DFT results

SbSeCl [P321] by r²SCAN+D4 => enthalpy of formation -0.59 eV per atom
Y2GeSi [P21/m] by r²SCAN => enthalpy of formation -0.93 eV per atom